amorphous InGaZnO4, O atom (bonded to 2 In, 1 Ga and 1 Zn; 2.92 Å from the defect) at interstitial H (charge -1; as a hydroxyl; nearest metals Zn at 2.4 Å, Zn at 2.5 Å, In at 2.6 Å, Zn at 3.0 Å and Ga at 3.4 Å) by r²SCAN (remark: such values missed their lab check; a learned potential made the glass; metals trap two of the electrons, and in HSE06 such forms are almost never as stable as charge +1; the sign means little, as η is near 1) -> ¹⁷O C_Q 2.76 MHz, EFG asymmetry parameter η 0.96
amorphous In-Zn-O with In:Zn = 1:3, O atom (bonded to 2 In and 2 Zn at 1.95 to 2.16 Å), quenched, defect-free, sample ID 4 by r2SCAN with semicore states (remark: such values missed their lab check; a learned potential made the glass) -> ¹⁷O C_Q 3.13 MHz
a-In–Ga–Zn–O with cation ratio In:Ga:Zn = 3:1:1, O atom (bonded to 2 In, 1 Ga and 1 Zn; 3.84 Å from the defect) at an O vacancy holding one H (charge +1; as H on metal; the missing O was bonded to 2 In and 1 Zn; nearest metals In at 1.9 Å, In at 2.2 Å, Zn at 3.0 Å, Ga at 3.2 Å and In at 3.7 Å) by HSE06 on r2SCAN geometries (remark: such values missed their lab check; a learned potential made the glass; includes a lasting rearrangement of the glass) -> ¹⁷O C_Q -3.87 MHz
amorphous In-Zn-O with In:Zn = 2:1, O atom (bonded to 3 In and 1 Zn; 3.28 Å from the defect) at interstitial H (charge +1; as a hydroxyl; nearest metals Zn at 2.4 Å, In at 2.7 Å, In at 2.7 Å, Zn at 2.8 Å and In at 2.9 Å) by LAK on r2SCAN geometries (remark: such values missed their lab check; a learned potential made the glass; includes a lasting rearrangement of the glass) -> ¹⁷O C_Q 2.49 MHz
amorphous In-Ga-Zn oxide (In:Ga:Zn = 1:3:2), O atom (bonded to 2 Ga and 1 Zn; 3.84 Å from the defect) at an O vacancy holding one H (charge -1; as H on metal; the missing O was bonded to 3 Ga; nearest metals Ga at 1.4 Å, In at 2.1 Å, Zn at 2.4 Å, Ga at 3.3 Å and Ga at 3.4 Å) by r²SCAN (remark: such values missed their lab check; a learned potential made the glass; metals trap two of the electrons, and in HSE06 such forms are almost never as stable as charge +1) -> ¹⁷O C_Q 6.01 MHz, EFG asymmetry parameter η 0.62
amorphous In-Ga-Zn oxide (In:Ga:Zn = 4:2:3), O atom (bonded to 2 In and 1 Ga; 3.74 Å from the defect) at an O vacancy holding one H (charge +1; as H on metal; the missing O was bonded to 3 In and 1 Zn; nearest metals In at 2.1 Å, In at 2.3 Å, Zn at 2.4 Å, In at 2.7 Å and Zn at 3.1 Å) by HSE06 on r2SCAN geometries (remark: such values missed their lab check; a learned potential made the glass) -> ¹⁷O C_Q 5.33 MHz
amorphous In-Ga-Zn oxide (In:Ga:Zn = 1:1:2), O atom (bonded to 2 In and 2 Zn at 1.92 to 2.24 Å), defect-free, quenched sample 2 by r2SCAN with semicore states (remark: such values missed their lab check; a learned potential made the glass) -> ¹⁷O C_Q -1.57 MHz
a-In–Ga–Zn–O with cation ratio In:Ga:Zn = 10:1:1, O atom (bonded to 2 In and 2 Zn at 1.89 to 2.23 Å), quenched, defect-free, sample ID 3 by HSE06 on r2SCAN geometries (remark: such values missed their lab check; a learned potential made the glass) -> ¹⁷O C_Q -1.20 MHz
amorphous In-Ga-O with In:Ga = 1:1, O atom (bonded to 3 In and 1 Ga; 2.74 Å from the defect) at an O vacancy holding one H (charge +1; as H on metal; the missing O was bonded to 3 In and 1 Ga; nearest metals Ga at 1.9 Å, In at 2.2 Å, In at 2.5 Å, In at 2.8 Å and In at 3.2 Å) by LAK on r2SCAN geometries (remark: such values missed their lab check; a learned potential made the glass) -> ¹⁷O C_Q -1.31 MHz
a-In–Ga–Zn–O with cation ratio In:Ga:Zn = 2:1:1, O atom (bonded to 4 In; 3.24 Å from the defect) at interstitial H (charge -1; as a hydroxyl; nearest metals In at 2.5 Å, In at 2.7 Å, Zn at 2.8 Å, Zn at 2.8 Å and In at 2.9 Å) by r²SCAN (remark: such values missed their lab check; a learned potential made the glass; the structure isn't a minimum in HSE06; metals trap two of the electrons, and in HSE06 such forms are almost never as stable as charge +1; includes a lasting rearrangement of the glass) -> ¹⁷O C_Q -1.12 MHz, EFG asymmetry parameter η 0.67
a-In–Ga–Zn–O with cation ratio In:Ga:Zn = 1:3:6, O atom (bonded to 1 Ga and 2 Zn; 3.40 Å from the defect) at interstitial H (charge -1; as H on metal; nearest metals Zn at 1.7 Å, Zn at 1.7 Å, Zn at 2.9 Å, Ga at 3.0 Å and Zn at 3.3 Å) by HSE06 on r2SCAN geometries (remark: such values missed their lab check; a learned potential made the glass; usually not the lowest form at this charge; includes a lasting rearrangement of the glass; the sign means little, as η is near 1) -> ¹⁷O C_Q -4.27 MHz
amorphous In-Zn-O with In:Zn = 1:2, O atom (bonded to 1 In and 3 Zn at 1.95 to 2.27 Å) (the higher in coupling of 2 such), quenched, defect-free, sample ID 2 by HSE06 on r2SCAN geometries (remark: such values missed their lab check; a learned potential made the glass) -> ¹⁷O C_Q -2.34 MHz
amorphous In-Ga oxide (In:Ga = 1:5), O atom (bonded to 1 In and 3 Ga; 3.99 Å from the defect) at an O vacancy holding one H (charge +1; as H on metal; the missing O was bonded to 3 Ga; nearest metals Ga at 1.8 Å, Ga at 1.8 Å, Ga at 2.2 Å, Ga at 3.5 Å and Ga at 3.9 Å) by HSE06 on r2SCAN geometries (remark: such values missed their lab check; a learned potential made the glass) -> ¹⁷O C_Q -4.13 MHz
amorphous In-Ga-Zn oxide (In:Ga:Zn = 2:2:1), O atom (of a hydroxyl; neighbours In at 2.16 Å (which has 5 O), In at 2.24 Å (6 O), In at 2.30 Å (6 O); H at 1.020 Å; 1.02 Å from the defect) at interstitial H (charge +1; as a hydroxyl; nearest metals In at 2.3 Å, In at 2.6 Å, In at 2.7 Å, In at 2.7 Å and Ga at 3.0 Å) by r²SCAN (remark: such values missed their lab check; a learned potential made the glass; includes a lasting rearrangement of the glass; the sign means little, as η is near 1) -> ¹⁷O C_Q 2.76 MHz, EFG asymmetry parameter η 0.76
amorphous In-Zn-O with In:Zn = 1:1, O atom (bonded to 4 In at 2.16 to 2.48 Å), quenched, defect-free, sample ID 2 by r2SCAN with semicore states (remark: such values missed their lab check; a learned potential made the glass) -> ¹⁷O C_Q 2.90 MHz
amorphous In-Ga-O with In:Ga = 3:1, O atom (bonded to 3 In; 3.92 Å from the defect) at an O vacancy (charge +2; the missing O was bonded to 1 In and 2 Ga; nearest metals Ga at 2.1 Å, In at 2.3 Å, Ga at 2.8 Å, In at 3.4 Å and Ga at 3.4 Å) by HSE06 on r2SCAN geometries (remark: such values missed their lab check; a learned potential made the glass; includes a lasting rearrangement of the glass) -> ¹⁷O C_Q 5.92 MHz